DFT results

Compound & Symmetry & System & Functional & Remark & Work function [eV] \\
\hline
CuSbTe & Pnma & (001) surface, 9.0 Å slab & r2SCAN & - & 4.8 \\
orthorhombic copper germanium selenide & - & (010) surface, 17.5 Å slab & r2SCAN & - & 4.8 \\
Co2Ni4Pd3 & C2/m & (001) surface, 11.0 Å slab & LDA & - & 5.0 \\
Ta3Al2C & P4132 & (001) surface, 3.5 Å film & MS1 & - & 3.9 \\
TaNbInC & P-6m2 & (11-20) surface, 7.9 Å film & SG4 & - & 3.7 \\
GaPdRhZn & - & (110) surface slab, ~8 Å thick, outermost Ga replaced by Cd & SCAN+rVV10 & doubtful & 4.7 \\
GeHgSe & P2_1/m & (100) surface, 15.7 Å slab & SCAN+rVV10 & - & 4.4 \\
Ba2OP2Sr2 & I4/mmm & (100) surface, 12.1 Å slab & LDA & - & 2.7 \\
Cu2GaY2 & Immm & (100) surface, 8.2 Å slab & HSE06 & - & 3.5 \\
AlSi2Zr2 & - & (100) surface slab, roughly 8 angstroms thick, using the ordered phase's crystallographic axes, outermost aluminum atoms replaced by tin & PBEsol+D3(BJ)-ATM & - & 4.3 \\
Y5GeTe4 & I4/m & (001) surface, 12.0 Å film & r2SCAN & - & 3.0 \\
Ti2TaNi2Al5 & P4/mbm & (100) surface, 8.6 Å film & PBEsol & - & 4.1 \\
Ba2IrO3 & Immm & (010) surface, 4.0 Å slab & HSE06 & doubtful & 1.5 \\
SeTeZr & Cm & two-dimensional structure, 2L & r2SCAN+rVV10 & - & 5.1 \\
PtY2 & Pnma & (001) surface, 17.4 Å slab & WC & - & 2.1 \\
YTaAl & P4/nmm & (100) surface, 6.1 Å film & optB86b-vdW & - & 3.6 \\
Au3In2Sb & Cmcm & (010) surface, 3.7 Å film & HSEsol & doubtful & 4.2 \\
MgRhZr & P4/nmm & (100) surface, 16.2 Å slab & r2SCAN+D3(BJ)-ATM & - & 3.9 \\
Al2Ru5Ta2Ti & P4/mmm & (110) surface, 8.7 Å slab & r2SCAN & - & 4.7 \\
Ba2Sr2Zn & - & (001) surface slab, roughly 13 angstroms thick, using the ordered phase's crystallographic axes, outermost strontium atoms replaced by lanthanum & HSE12s & - & 2.7 \\
Pt2AgGa2 & P4/mbm & (100) surface, 3.7 Å film & r2SCAN & - & 4.8 \\
AuCu3Pd2 & P4/mmm & (110) surface, 6.4 Å slab & SOGGA & - & 5.1 \\
YIr2P2 & P4/nmm & (100) surface, 6.1 Å film & r2SCAN+D3(BJ)-ATM & - & 4.2 \\
AgLaPb & P6_3mc & (11-20) surface, 7.3 Å slab & r2SCAN & - & 3.8 \\
CuGaNiRh & - & (110) surface slab, ~8 Å thick, outermost Cu replaced by Mn & PBEsol & - & 4.8 \\
InMg3Zn2 & P4/mmm & (110) surface, 4.6 Å slab & HISS & - & 4.0 \\
Sc3Ni2Ga & P4/mmm & (110) surface, 4.5 Å film & LDA & - & 3.5 \\
GaIr2Ti8 & C2/m & (110) surface, 12.3 Å slab & HSE06 & - & 3.4 \\
CoEuGe3 & I4mm & (100) surface, 4.2 Å slab & PBEsol & - & 4.1 \\
Nb2WMo6 & C2/m & (110) surface, 8.4 Å film & r2SCAN+SOC & - & 4.0 \\
AuInLa3Mg2Pt2 & Amm2 & (010) surface, 6.6 Å slab & AM05 & - & 2.1 \\
Sc2Co3Ga & P63/mmc & (10-10) surface, 4.3 Å film & PBEsol & - & 3.4 \\